Computed values

Zn3WZr4 (space group P4/mmm, tetragonal), (110) facet, 7.1-Å-thick slab by HSE06 hybrid DFT => vacuum work function 4.23 eV
GaTi2N (space group R3m, rhombohedral), (11-20) facet, 5.9-Å-thick slab by DFT (PBEsol) => vacuum work function 3.28 eV
kotulskite (PdTe) (space group P63/mmc), (10-10) surface, 7.2 Å film by DFT-LDA => vacuum work function 4.87 eV
GaPtLa2 (space group P2_1/m, monoclinic), (010) facet, 6.5-Å-thick slab by SG4 => vacuum work function 3.00 eV
NiPd5GeSi2 (space group Amm2, orthorhombic), (010) facet, 11.3-Å-thick slab by HSE03 => vacuum work function 4.64 eV
Ni2Nb (space group I4/mmm, tetragonal), (001) facet, 15.6-Å-thick slab by HSE06 hybrid DFT => vacuum work function 5.27 eV
Au2Cu3, (001) film, about 15 Å thick by MS0 => vacuum work function 4.93 eV
V3Mo (space group Cmcm), (010) surface, 12.6 Å film by HSE06 hybrid DFT => vacuum work function 4.80 eV